Simulation summary

At the r2SCAN level, InMnRh2 [#123] shows an E_f of -0.5 eV per atom. At the HSE06 level, Fe2N [#164] shows a net magnetic moment μ of 2.2 μB per atom. As measured, Fe2N (ζ, Pbcn) has a saturation moment per atom of 0.033 μB. According to rVV10, CsS2Ti [#160] has a theoretical band-gap energy of 0.0 eV. According to SevenNet-l3i5+D3(BJ) (machine-learned potential), SnCl3F3Si [C2/m] has an E_f of -1.7 eV per atom. According to HSE06, TiWMn4 [P-3m1] has a density of electronic states g(E) within roughly 0.4 eV on either side of the Fermi level of 0.817 states/eV per atom. According to PET-OMAD-S (machine-learned potential), Cd4Mg2SeTe5 [#8] has a mean atomic volume of 33 Å3/atom. At the MACE-MPA-0 (machine-learned potential) level, Ga6IrTeSe [P-6] shows an energy relative to the P-62c ordering of 0.146 meV/atom. According to PET-OMat-S (machine-learned potential), BCMn4 [#127] has a c11 of 117.9 GPa, a c12 of 424.1 GPa, a c13 of 156.5 GPa, a c33 of 337.7 GPa and a c44 of 45.97 GPa.